Task: estimate the TM result for Ba substituting for Sr in SrCa2YPt (P2/m) (1 in 6).
Answer: density of states within about 0.4 eV of the Fermi energy 0.808 states/eV per atom